At the PBE0-D3(BJ) level, the gas-phase reaction SnH2(PMe3) → SnH2 + PMe3 shows a Sn-P distance to the leaving ligand in the reactant of 2.616 Å, a total Wiberg-Mayer bond order to the leaving ligand of 0.74, a relaxed force constant of the bond that breaks of 91 N/m, a Bader charge on the leaving ligand in the reactant of 0.19 e and an electronic dissociation energy to unrelaxed fragments of 145 kJ/mol.